DFT results

1. SrNiSi2 (R3m): DFT-PBEsol ρ × λ (directional average) 22.18 10⁻¹⁶ Ω m², ρλ figure of merit for basal-plane transport 17.58 10⁻¹⁶ Ω m², ρλ along the c-axis 46.47 10⁻¹⁶ Ω m², isotropic Poisson ratio (VRH) 0.278, longitudinal sound speed in the polycrystalline material 5.684 km s⁻¹, v_t (polycrystal) 3.154 km s⁻¹
2. TaPdS2 (P-6m2): DFT-PBEsol ρ × λ (directional average) 17.63 10⁻¹⁶ Ω m², ρλ figure of merit for basal-plane transport 16.94 10⁻¹⁶ Ω m², ρλ along the c-axis 19.20 10⁻¹⁶ Ω m², isotropic Poisson ratio (VRH) 0.324, longitudinal sound speed in the polycrystalline material 4.816 km s⁻¹, v_t (polycrystal) 2.460 km s⁻¹
3. ZrAuZn (P6_3/mmc): DFT-PBEsol ρ × λ (directional average) 11.27 10⁻¹⁶ Ω m², ρλ figure of merit for basal-plane transport 25.00 10⁻¹⁶ Ω m², ρλ along the c-axis 5.374 10⁻¹⁶ Ω m², isotropic Poisson ratio (VRH) 0.322, longitudinal sound speed in the polycrystalline material 4.303 km s⁻¹, v_t (polycrystal) 2.203 km s⁻¹
4. Y2GaTe (R-3m): DFT-PBEsol ρ × λ (directional average) 22.55 10⁻¹⁶ Ω m², ρλ figure of merit for basal-plane transport 17.97 10⁻¹⁶ Ω m², ρλ along the c-axis 45.96 10⁻¹⁶ Ω m², isotropic Poisson ratio (VRH) 0.297, longitudinal sound speed in the polycrystalline material 4.220 km s⁻¹, v_t (polycrystal) 2.268 km s⁻¹
5. HfPt2Ag (I4/mmm): DFT-PBEsol ρ × λ (directional average) 14.77 10⁻¹⁶ Ω m², ρλ figure of merit for basal-plane transport 19.85 10⁻¹⁶ Ω m², ρλ along the c-axis 9.773 10⁻¹⁶ Ω m², isotropic Poisson ratio (VRH) 0.317, longitudinal sound speed in the polycrystalline material 4.389 km s⁻¹, v_t (polycrystal) 2.274 km s⁻¹
6. TiZnAl (P-6m2): DFT-PBEsol ρ × λ (directional average) 18.35 10⁻¹⁶ Ω m², ρλ figure of merit for basal-plane transport 41.63 10⁻¹⁶ Ω m², ρλ along the c-axis 8.663 10⁻¹⁶ Ω m², isotropic Poisson ratio (VRH) 0.204, longitudinal sound speed in the polycrystalline material 6.781 km s⁻¹, v_t (polycrystal) 4.134 km s⁻¹
7. NbSiC2 (R3m): DFT-PBEsol ρ × λ (directional average) 13.67 10⁻¹⁶ Ω m², ρλ figure of merit for basal-plane transport 14.58 10⁻¹⁶ Ω m², ρλ along the c-axis 12.15 10⁻¹⁶ Ω m², isotropic Poisson ratio (VRH) 0.327, longitudinal sound speed in the polycrystalline material 7.856 km s⁻¹, v_t (polycrystal) 3.987 km s⁻¹
8. LaPdP (P-6m2): DFT-PBEsol ρ × λ (directional average) 35.22 10⁻¹⁶ Ω m², ρλ figure of merit for basal-plane transport 35.87 10⁻¹⁶ Ω m², ρλ along the c-axis 33.99 10⁻¹⁶ Ω m², isotropic Poisson ratio (VRH) 0.310, longitudinal sound speed in the polycrystalline material 4.903 km s⁻¹, v_t (polycrystal) 2.573 km s⁻¹
9. Ti3PdAg2 (P4/mmm): DFT-PBEsol ρ × λ (directional average) 6.776 10⁻¹⁶ Ω m², ρλ figure of merit for basal-plane transport 6.079 10⁻¹⁶ Ω m², ρλ along the c-axis 8.796 10⁻¹⁶ Ω m², VRH shear modulus G 50.77 GPa, Hill-averaged Young's modulus 136.0 GPa, elastic stiffness c11 197.9 GPa
10. NiAs2 (Pnnm), on the lattice of NiP2: DFT-PBEsol (remark: doubtful: two programs disagree under PBEsol) ρ × λ (directional average) 15.30 10⁻¹⁶ Ω m²
11. CoNiSn2 (P-3m1): DFT-PBEsol ρ × λ (directional average) 8.690 10⁻¹⁶ Ω m², ρλ figure of merit for basal-plane transport 7.284 10⁻¹⁶ Ω m², ρλ along the c-axis 14.16 10⁻¹⁶ Ω m², isotropic Poisson ratio (VRH) 0.320, longitudinal sound speed in the polycrystalline material 4.832 km s⁻¹, v_t (polycrystal) 2.485 km s⁻¹
12. Pt2CuB (P-3m1): DFT-r2SCAN ρ × λ (directional average) 15.60 10⁻¹⁶ Ω m², ρλ figure of merit for basal-plane transport 18.95 10⁻¹⁶ Ω m², ρλ along the c-axis 11.53 10⁻¹⁶ Ω m², isotropic Poisson ratio (VRH) 0.402, longitudinal sound speed in the polycrystalline material 4.110 km s⁻¹, v_t (polycrystal) 1.662 km s⁻¹